{"compound": "NiAg7", "space_group": "Fmmm", "method": "r2SCAN", "D(E) averaged from about 0.4 eV below to about 0.4 eV above EF [states/eV per atom]": 0.401}
{"compound": "V3TiO8", "space_group": "Pm", "system": "neutral v_O (site 4 of 8), 24 atoms per supercell", "method": "r2SCAN", "mean outward displacement of first-shell atoms from the defect site [angstrom]": 0.161, "max. displacement of host atoms [angstrom]": 0.389}
{"compound": "AuYO2(10-10)", "space_group": "R-3m", "system": "film thickness 10.2 Å", "method": "MACE-MPA-0 (machine-learned potential)", "surface energy σ [J/m^2]": 1.58}
{"compound": "Cs2VBr6", "space_group": "Fm-3m", "system": "Pb substituting for V, 1 in 4", "method": "HLE16", "net magnetic moment of the simulation cell (spin only) [Bohr magnetons]": 2.997, "maximum site-projected spin moment [Bohr magnetons]": 1.919}
{"compound": "TlI3(0 0 1)", "space_group": "Pnma", "system": "film thickness 4.8 Å", "method": "HSE06", "⟨dNN⟩ [angstrom]": 3.024, "slab thickness d between the centres of the outermost atoms [angstrom]": 5.017, "minimum atomic pair distance r_min [angstrom]": 2.816}
{"compound": "KRb2OCl(1 0 0)", "space_group": "Cmcm", "system": "film thickness 4.1 Å", "method": "HSE03", "E_vac − E_CBM [eV]": 0.90}
{"compound": "Y4CSn2(1 0 0)", "space_group": "I4/mmm", "system": "film thickness 9.5 Å", "method": "HSE06", "theoretical band gap [eV]": 0.00}
{"compound": "InSbSe", "space_group": "Pm", "system": "nanosheet, 4-layer slab", "method": "r²SCAN+D3(BJ)", "cleaving energy [J/m^2]": 0.31}